Calculated properties

- bare Cu(100), ordered monolayer of the phosphonic acid C2H7O3P (R-PO(OH)2 → RPO3H* + ½ H2, R = ethyl), 4.51 molecules per nm², 2 per cell: BEEF-vdW on rev-vdW-DF2 geometries (remark: this kind of calculation missed its lab check; such changes were mostly too negative) work function change upon coating -0.80 eV
- adsorbed C2H5 on Ru(0001) (cyclopentadienyl precoverage 1.9 nm⁻²), A = 1.59 nm²: optB88-vdW//rev-vdW-DF2 (remark: the same calculation in rev-vdW-DF2 missed its lab check on clean surfaces; the clean surface's cell may differ in width) ΔΔE_ads vs. clean surface (positive = weaker binding) 0.22 eV
- hexagonal molybdenum monophosphide (P-6m2, hexagonal), vacancy-mediated migration of cadmium, substituting for P, as a complex with a vacant P site: optB86b-vdW on r2SCAN geometries (remark: not checked against measurements) solute–vacancy binding energy (positive = attractive) 0.06 eV
- hydroxylated α-Al2O3(0001), with 15.3 bridging OH per nm², band of the rock of CH3 bonded to Si (the highest in wavenumber of 3 such; one mode per cell) at the reacting site after the step O-H* + O-SiMe2(NMe2)* → (O)2SiMe2* + HNMe2 (earlier: SiMe2(NMe2)2 binds at O-H and loses NMe2 as HNMe2), 1.4 nm² cell: r2SCAN+rVV10 (remark: such values missed their lab check in r2SCAN+rVV10; the product may have lower forms) vibrational frequency in the harmonic approximation 860 cm-1
- cubic elemental tantalum (Im-3m, cubic), I randomly substituted for Ta, concentration of 3.0 per 100 host sites, no thermal vibrations, isotropic average: LDA + Kubo-Greenwood on PBEsol geometries residual resistivity ρ0 20.8 μΩ·cm, ρ_res/c (c = defect concentration) 6.9 μΩ cm per % of sites
- aqueous-phase reaction [TiO(H2O)5]²⁺ + C7H6O3 → [Ti(C7H5O3)(OH)(H2O)3]²⁺ + 2 H2O, ligand, in any protonation state: salicylate: r2SCAN-D4/SMD//B3LYP-D4 with no outer waters (remark: not checked against measurements, and ωB97M-V/SMD's mean absolute error on binding constants is 9.3 log units) log K at 25 °C 1.9
- reaction Ti(N(CH3)2)3Cp(g) + 2 SiH3Cl(g) → TiSi2(s) + CpH(g) + 3 CH3NCH2(g) + 3 H2(g) + 2 HCl(g): CCSD(T) with measured sublimation enthalpies and rev-vdW-DF2's formation energy of the solid ΔrH(298 K) 4.80 eV
- gas-phase protolysis TaH2(NH2)Cp2 + NH3 → TaH(NH2)2Cp2 + H2: ωB97X-D3(BJ) length of the reacting Ta–H bond in the first reactant 1.76 angstrom, Mayer bond order (MBO) of the reactive Ta–H bond in the first reactant 0.89, Hirshfeld charge q_Ta in reactant 1 0.39 e, length of the reacting H–N bond in the second reactant 1.01 angstrom, Mayer bond order in reactant 2 of the H–N bond involved in the reaction 1.00
- polar Pca2₁ Hf0.75Zr0.25O2 containing Ga on 12.5% of cation sites together with compensating O-site vacancies on 3.12% of O sites, no applied stress, one quasirandom Hf21Zr7Ga4O62 supercell, single-domain homogeneous reversal, Pbcm-mediated, O crossing from one side of the cation planes to the other: LDA (remark: not checked against measurements; includes an atom's hop to another site) energy barrier to polarisation reversal, ΔEb 145.6 meV per formula unit, energy offset of the reversed-polarization state from the starting state, without dopant migration 18.2 meV per formula unit, spontaneous polarization Ps (half the switched charge along c) 75.8 μC cm⁻²
- diamond-cubic germanium, nearest-neighbor N_Ge–O_i pair, total spin moment of 1 μB in the 0 charge state and 0 μB in the -1 charge state: DD-r2SCAN (remark: such values missed their lab check) effective vibrational energy ħΩ of the charge 0 state along the 0/-1 configuration coordinate 15 meV, E_rel (q = -1, from the q = 0 geometry) 0.28 eV, Huang–Rhys S of the final charge state -1 after a vertical transition at the geometry of charge state 0 19, effective vibrational energy ħΩ of the charge -1 state along the 0/-1 configuration coordinate 14 meV
- reaction Ru(EtCp)2* → Ru(EtCp)* + (EtCp)* on Al-terminated RuAl(100) precovered with 13.6 H per nm², A = 1.61 nm²: harmonic transition-state theory on optB88-vdW//rev-vdW-DF2 (remark: the same calculation in rev-vdW-DF2 missed its lab check on clean surfaces' barriers; DFT didn't follow the whole path; may be too fast, as any rise to the separated fragments isn't counted) 200 °C forward rate constant, log10(k/s⁻¹) -0.1, 300 °C forward rate constant, log10(k/s⁻¹) 2.1, 400 °C forward rate constant, log10(k/s⁻¹) 3.6
- amorphous InGaO_x (In/Ga = 2/1), O atom (bonded to 1 In and 2 Ga; 3.41 Å from the defect) at interstitial H (charge +1; as a hydroxyl; nearest metals Ga at 2.4 Å, In at 2.6 Å, Ga at 2.8 Å, Ga at 2.9 Å and In at 3.0 Å): HSE06 on r2SCAN geometries (remark: such values missed their lab check; a learned potential made the glass) C_Q (e²qQ/h) of ¹⁷O 5.27 MHz
- AlCl3* → AlCl2* + Cl* on the Al-terminated Ni2Al3(10-11) surface: harmonic transition-state theory on RPBE//rev-vdW-DF2 200 °C forward rate constant, log10(k/s⁻¹) 8.2, 300 °C forward rate constant, log10(k/s⁻¹) 9.1, 400 °C forward rate constant, log10(k/s⁻¹) 9.7, log10 of the backward rate constant in site⁻¹ s⁻¹ at 300 °C and unit coverages 8.5, log10 of the reactive uptake coefficient per gas-surface collision at T = 300 °C 0.0
- 4H-carborundum (P6_3mc, hexagonal), nearest-neighbor Vac_C–H_i pair, hexagonal C site, spin moment 0 μB in charge state +3 and 1 μB in charge state +2, metastable in charge state +3: HSE06 (remark: one charge is never the lowest (negative U); such values missed their lab check) E_rel (q = +3, from the q = +2 geometry) 0.64 eV, E_rel (q = +2, from the q = +3 geometry) 0.75 eV
- 2H-tungsten(IV) selenide, nearest-neighbor Mo_W–H_i pair, 2H polytype, at the measured lattice, charge +1, Cs symmetry, local vibrational mode: the 2nd highest of 3 found about its light atoms: r2SCAN Δω_harm (H→D at the defect) -392.6 cm-1, harmonic isotopic frequency ratio ω_H/ωD (D substituted for the H atom of the defect) 1.412
- adsorbate-free W(110), band of the antisymmetric Si-C stretch of CH3 bonded to Si and W (one mode per cell) at the reacting site after the step SiMe3(NMe2) → SiMe3* + NMe2*, simulation cell of 1.1 nm²: rev-vdW-DF2 (remark: not checked against measurements; the product may have lower forms) absolute IR intensity A per cell (E-field perpendicular to the surface) 0.0 km/mol
- Si–Si bond scission by HF2⁻ in water for the silicon model cluster SiF3–SiH2F, 3 additional explicit water molecules, 1 M etchant, associative pathway, not the lowest path found: PBE0-D3(BJ)/SMD//B3LYP-D4 (remark: this method missed its lab check) largest free energy barrier at 25 °C measured from the reactants or any preceding minimum 70.9 kJ mol⁻¹
- β-gallia (C2/m, monoclinic), nearest-neighbor F_O–Fe_Ga pair, charge 0, spin 2, on the O site with 3 Ga at a mean 1.91 Å and the Ga site with 6 O at a mean 2.00 Å, about C1 symmetry, nucleus: O with 2 Ga at 1.80 to 1.90 Å and 1 Fe at 2.06 Å, 2.06 Å from the atom with the most spin: DD-PBE0 on HSE06 geometries ¹⁷O isotropic hyperfine coupling constant -11.3 MHz, anisotropic ¹⁷O hyperfine coupling constant b (A∥ = a + 2b) -1.76 MHz, quadrupolar coupling constant χ of oxygen-17 -4.47 MHz, spin density integrated over the atom's Voronoi cell 0.046 electrons
- silicon (amorphous, hydrogenated, 10 at.% H, cell formula H12Si108), reaction Si-H + H2S → Si-SH + H2 of one molecule with one Si-H bond, one 1.5 Å target bond screened for a low TS, attacked Si coordinated by 1 H and 3 Si, leaving H coordinated by 1 Si: r2SCAN+rVV10 (remark: barely checked against measurements; a learned potential made the glass; some cells of the glass have a lower form; probably about 0.2 eV too low, to judge by coupled cluster on molecules; the highest of 3 saddles; a higher saddle may lie on the way; the gap nearly closes, so one determinant may be unreliable) energy of the transition state with respect to the separated reactants (free molecule and glass) 0.81 eV
- a-In–Ga–Zn–O with cation ratio In:Ga:Zn = 1:2:1, O atom (bonded to 1 In, 1 Ga and 1 Zn at 1.81 to 2.10 Å), no defects, quench #8: LAK on r2SCAN geometries (remark: such values missed their lab check; a learned potential made the glass; the sign means little, as η is near 1) C_Q (e²qQ/h) of ¹⁷O -2.94 MHz
- the gas-phase protolysis W(OH)3F3 + H2O → W(OH)4F2 + HF: transition-state theory with Eckart tunneling on ωB97M-V//ωB97X-D3(BJ) (remark: this method missed its lab check on rates) base-10 logarithm of the high-pressure-limit probability of reaction per collision at 100 °C -13.3, base-10 logarithm of the high-pressure-limit probability of reaction per collision at 200 °C -11.6, base-10 logarithm of the high-pressure-limit probability of reaction per collision at 300 °C -10.4, base-10 logarithm of the high-pressure-limit probability of reaction per collision at 400 °C -9.6
- zinc-blende GaP (F-43m), S on P's site next to S on P's site, charge +1, spin 1/2, about C2v symmetry, nucleus: P with 4 Ga at 2.35 to 2.36 Å, 9.7 Å from the atom with the most spin, mean of 4 alike: DD-PBE0 on HSE06 geometries (remark: this charge is never the stable one; the isotropic part lacks core polarization) ³¹P Fermi contact hyperfine constant 9.44 MHz, ³¹P anisotropic hyperfine coupling constant b (A∥ = a + 2b) 0.22 MHz
- gas-phase reaction Hf(CH3)2Cp2 + SiH3OSiOSiH3 → Hf(Si(CH3)(OSiH3)2)(CH3)Cp2, second reactant: a molecular model of a twofold Si, which is a silylene; surface modeled: silica: transition-state theory with Eckart tunneling on r2SCAN-D4//ωB97X-D3(BJ) (remark: not checked against measurements; overstated, as the saddle lies below the reactants) base-10 logarithm of the limiting high-pressure rate constant k∞ in cm³ molecule⁻¹ s⁻¹ at 100 °C -14.7, base-10 logarithm of the limiting high-pressure rate constant k∞ in cm³ molecule⁻¹ s⁻¹ at 200 °C -15.1, base-10 logarithm of the limiting high-pressure rate constant k∞ in cm³ molecule⁻¹ s⁻¹ at 300 °C -15.3, base-10 logarithm of the limiting high-pressure rate constant k∞ in cm³ molecule⁻¹ s⁻¹ at 400 °C -15.4
- Si on Hf's site near the interface of amorphous HfO2 on amorphous In3GaZn2O8, 0.2 Å into the amorphous In3GaZn2O8 from interface 1, at a site bonded to 6 O, Fermi level at the VBM of amorphous In3GaZn2O8, against Si and hcp Hf: r2SCAN (remark: one site in one model; not converged with the cell's size; not checked against measurements) defect formation energy in charge state +2 2.81 eV